Computed values

PBEsol ΔSCF on r2SCAN+rVV10 geometries run on bare NiAl(110), surface Al atom (bonded to 6 Ni and 2 Al, and to N of the adsorbate; 0.6 Å above the adsorbate-free surface's top heavy atom) beside intact adsorbed HfCp(NMe2)3, coverage 1.08 per nm² (remark: its lab check passed, but had no case like this; its calibration, in a metal, may not carry over) finished: core-level Al 2p3/2 binding energy (from the Fermi level, calibrated to one measured line) = 72.77 eV
PBEsol ΔSCF on r2SCAN+rVV10 geometries run on bare α-Al2O3(0001), surface Al atom (bonded to H and 3 O; 0.5 Å above the adsorbate-free surface's top heavy atom) beside reacted SiH3(NiPr2) (split into C6H16NSi (on Al and O) and H (on Al)), coverage 0.73 per nm² (remark: its lab check passed, but had no case like this; its calibration, in a metal, may not carry over; other products may be lower) finished: core-level Al 2p3/2 binding energy (from the vacuum level of the adsorbate-free surface, calibrated to one measured line) = 77.38 eV